crystal, symmetry, system, expt., theory, remark, result
S2TlTm, R-3m, at 300 K, -, r2SCAN+rVV10, -, cubic forces at classical thermal displacements percent of harmonic 20; four phonon percent of heat carrying phonons scattering 22; tunnelling percent of conductivity 5
S2TlY, R-3m, p-type carriers, -, HSE06 + SOC, -, Seebeck coefficient at 900 K (doping 1e+18 per cm³) 514 μV/K; Seebeck coefficient at 900 K (doping 1e+19 per cm³) 319 μV/K; Seebeck coefficient at 900 K (doping 1e+20 per cm³) 144 μV/K
Rh2O3(II)-type Al2O3, -, -, "Al2O3 (R-3c): electronic permittivity = 3.1 (single crystal, 300 K); Al2O3 (corundum, R-3c): refractive index = 1.76 (average value), size of the birefringence = 0.008 (ruby and sapphire varieties)", HSE06 hybrid DFT, -, electronic permittivity 3.17; refractive index 1.78; birefringence 0.003; reflectance below the gap 0.079; electronic polarisability 4.17 Å³ per formula unit
Ir2Si2Y, I4/mmm, -, -, r2SCAN meta-GGA, -, highest phonon energy 61 meV
Rh2Sn2Sr, P4/nmm, -, -, r2SCAN meta-GGA, -, plasma energy 3.6 eV; root mean square Fermi speed 0.49 ×10⁶ m/s; states of both spins at Fermi level 0.46 per eV per atom; electron phonon coupling lambda 0.40; transport electron phonon coupling 0.40; phonon energy below which half of the transport coupling lies 9.1 meV
P2S6Te, R3, -, -, r2SCAN meta-GGA, signs depend on the cell's orientation, second-harmonic coefficient (d22) -41.4 pm/V; second-harmonic coefficient (d33) 21.6 pm/V; second-harmonic coefficient (d11) 2.53 pm/V; second-harmonic coefficient (d31) 0.74 pm/V
D022 Al3Ta, -, -, linear thermal expansion coefficient = 11.7 10⁻⁶/K, r2SCAN meta-GGA, -, thermal expansion at 300 K (a) 7.6 ppm/K; thermal expansion at 300 K (b) 7.6 ppm/K; thermal expansion at 300 K (c) 10.3 ppm/K
FePSe, P21/c, -, -, r2SCAN meta-GGA, -, static permittivity 32